Simulation summary

With r²SCAN, we obtain for a (116) slab of tetragonal Ni5GaAl2 (space group No. 139) (non-spin-polarized) a work function of 4.72 eV. With r2SCAN+rVV10, we obtain for V_As^{×} in simonite (TlHgAs3S6) (As-rich) a formation energy of 1.54 eV.